Calculated properties

Within ωB97X-D3(BJ), the gas-phase reaction MoOCl4 + B(OH)(OSiH3)2 → MoO(OB(OSiH3)2)Cl3 + HCl (second reactant: a molecular model of boron's hydroxyl; surface modeled: silica) is found to have a 298 K reaction entropy at 1 bar of -28.8 J/(mol K) and a vibrational zero-point term in Δ_rH of -12.5 kJ/mol.
Within ωB97X-D3(BJ), the gas-phase silylation Ru(C2H5)Cp(CO)2 + Si2H6 → Ru(SiH3)Cp(CO)2 + SiH3CH2CH3 is found to have a 298 K reaction entropy at 1 bar of 9.1 J/(mol K) and a vibrational zero-point term in Δ_rH of 3.0 kJ/mol.
Within ωB97X-D3(BJ), the gas-phase ligand exchange TiF4 + BH3 → TiHF3 + BH2F is found to have a 298 K reaction entropy at 1 bar of 26.8 J/(mol K) and a vibrational zero-point term in Δ_rH of 1.0 kJ/mol.
Within ωB97X-D3(BJ), the gas-phase reaction Hf(CH3)2Cp2 + cyclo[NHSiH2NHSiH2] → Hf(cyclo[NSiH2NHSiH2])(CH3)2Cp + CpH (second reactant: a molecular model of a silazane ring of two Si; surface modeled: silicon nitride) (remark: a structure keeps a stray imaginary mode) is found to have a 298 K reaction entropy at 1 bar of 43.2 J/(mol K) and a vibrational zero-point term in Δ_rH of -9.6 kJ/mol.
Within ωB97X-D3(BJ), the gas-phase reaction Al(CH3CH(CH3)O)(CH3)2 + B(OH)(OSiH3)2 → Al(OB(OSiH3)2)(CH3)2 + CH3CH(CH3)OH (second reactant: a molecular model of boron's hydroxyl; surface modeled: silica) (remark: the pair has a much lower bound form, so the molecule may stay on the site instead; the new group bends back onto the metal, which a surface may not allow) is found to have a 298 K reaction entropy at 1 bar of -18.1 J/(mol K) and a vibrational zero-point term in Δ_rH of 1.2 kJ/mol.
Within ωB97X-D3(BJ), the gas-phase ligand exchange MoH2Cp2 + Zn(C2H5)2 → MoH(C2H5)Cp2 + ZnH(C2H5) is found to have a 298 K reaction entropy at 1 bar of -21.7 J/(mol K) and a vibrational zero-point term in Δ_rH of 0.9 kJ/mol.
the exchange reaction NbCl5(g) + Si2H6(g) → NbHCl4(g) + SiH3SiH2Cl(g) was studied in ωB97X-D3(BJ), where its 298 K reaction entropy at 1 bar equals 29.7 J/(mol K) and its vibrational zero-point term in Δ_rH equals 2.4 kJ/mol.
the gas-phase reaction HF + Si(OCH3)(OSiH3)3 → CH3OH + SiF(OSiH3)3 (second reactant: a molecular model of a methoxy group; surface modeled: silica) was studied in ωB97X-D3(BJ), where its 298 K reaction entropy at 1 bar equals 7.1 J/(mol K) and its vibrational zero-point term in Δ_rH equals 6.3 kJ/mol.